DFT results

HfZr6N7 (space group C2/m), neutral O interstitial, 28-atom cell / HSE06 / N(E) within ~0.4 eV of E_F: 0.234 states/eV per atom
Cu4Ge (space group P4/nbm) / SCAN / N(E) within ~0.4 eV of E_F: 0.255 states/eV per atom
SnTe2 (space group P-3m1) / HSE12s (remark: doubtful) / N(E) within ~0.4 eV of E_F: 0.516 states/eV per atom
Zn2AlTe4 (space group P-42m), Ni at the Zn position (Ni_Zn), 1 out of 8 / r²SCAN+rVV10 / N(E) within ~0.4 eV of E_F: 0.483 states/eV per atom